crystal	space group	case	method	remark	γ_surf [J/m2]
(110) Pd4SiP surface	I4_1/amd, #141	6.0 Å slab	PET-MAD-S 1.6 (machine-learned potential)	-	1.11
(101) Sc4ZrPd5 surface	P4/mmm, #123	9.5 Å slab	DFT-HSE06	doubtful: it includes the strain energy of another functional's geometry	1.59
(11-20) Mn3N surface	P-6m2, #187	5.1 Å slab	DFT-r2SCAN	doubtful	1.24
(001) Zr4N5 surface	C2/m, #12	20.4 Å slab	PET-MAD-S 1.6 (machine-learned potential)	-	1.45
(10-10) Y3PTe2 surface	P-3m1, #164	14.3 Å slab	r2SCAN+SOC	-	1.08
(11-20) ordered AlAs0.5Sb0.5 surface	P3m1, #156	10.4 Å slab	PET-OMat-S+D3(BJ) (machine-learned potential)	-	0.70
SrNiGa3	I4mm	(100) surface, 10.7 Å film	PET-OMat-S (machine-learned potential)	-	0.79
VCo2Si3	R3m	(11-20) surface, 7.5 Å film	DFT-r2SCAN	-	2.28
(10-11) Pt2Au3 surface	R-3m, #166	9.8 Å slab	DFT-r2SCAN	-	1.36
(100) KNa2VO4 surface	I-42m, #121	5.7 Å slab	vdW-DF-cx	doubtful: it includes the strain energy of another functional's geometry	0.58
(11-20) RbCrSe2 surface	P-3m1, #164	5.7 Å slab	DFT-r2SCAN	-	0.52
(101) Nb5Ga3 surface	I4/mcm, #140	4.5 Å slab	BEEF-vdW	doubtful: it includes the strain energy of another functional's geometry	2.00
(101) SrCa2Au3 surface	P4/mmm, #123	13.8 Å slab	DFT (LDA)	doubtful: it includes the strain energy of another functional's geometry	0.95
(101) tetragonal VIr surface	-	8.7 Å slab	DFT (LDA)	doubtful: it includes the strain energy of another functional's geometry	3.02
(010) SrPt2As2 surface	P2_1/c, #14	4.5 Å slab	DFT-HSE06	doubtful: it includes the strain energy of another functional's geometry	0.59
(110) Sc2RuBi surface	P4/mmm, #123	4.6 Å slab	MACE-MPA-0 (machine-learned potential)	-	0.93
Pt2Pd3Zn2	C2/m	(100) surface, 13.1 Å film	DFT-r2SCAN	-	1.80
(110) strontium tungstate surface	Cmc2_1, #36	3.7 Å slab	PET-MAD-S 1.6 (machine-learned potential)	-	0.46
(100) Ag2Cu5 surface	I4/mmm, #139	4.1 Å slab	DFT-PBEsol	-	1.62
(100) Nb3W4Mo4 surface	C2/m, #12	14.3 Å slab	PET-OMat-S (machine-learned potential)	-	3.44
(100) ordered BeHg0.5Zn1.5S3 surface	C2, #5	11.1 Å slab	DFT-r2SCAN	-	0.55
(010) GdO2 surface	C2/m, #12	5.8 Å slab	DFT-PBEsol	-	1.28
(110) SrV3O8 surface	C2/m, #12	4.7 Å slab	SOGGA	doubtful: it includes the strain energy of another functional's geometry	0.40
BaAgSF	P4/nmm	(100) surface, 12.6 Å film	DFT-r2SCAN	-	0.68
(100) PdPb2 surface	I4/mcm, #140	13.8 Å slab	rev-vdW-DF2	doubtful: it includes the strain energy of another functional's geometry	0.66
(001) CoPt surface	P4/nmm, #129	14.4 Å slab	HSE12s	doubtful: it includes the strain energy of another functional's geometry	0.45
(010) FePd6Au5 surface	Cmmm, #65	17.9 Å slab	DFT-HSE06	doubtful: it includes the strain energy of another functional's geometry	1.21
(010) Ti5TaN6 surface	C2/m, #12	4.5 Å slab	DFT-PBEsol	-	2.93
(010) Rh5Sn surface	Cmmm, #65	5.8 Å slab	DFT (LDA)	doubtful: it includes the strain energy of another functional's geometry	3.18
Mg3RhCu2	P4/mmm	(110) surface, 4.4 Å film	r2SCAN+SOC	-	1.22
(100) LaPtAlSi2 surface	I4mm, #107	13.0 Å slab	HISS	doubtful: it includes the strain energy of another functional's geometry	1.10
(100) ordered Cd0.4Zn0.6S0.6Se0.4 surface	Imm2, #44	7.9 Å slab	WC	doubtful: it includes the strain energy of another functional's geometry	0.48